DFT results

Compound & Space group & Case & Method & Substitution energy E_sub [eV] \\
\hline
ScAlGe & #129 & Ta_Sc, 1-in-8 replacement & DFT (PBEsol) & 1.23 \\